SrPd5In7 (space group Imm2); r²SCAN; mean Sr Bader volume 18.7 Å^3; mean Pd Bader volume 20.0 Å^3; mean In Bader volume 20.6 Å^3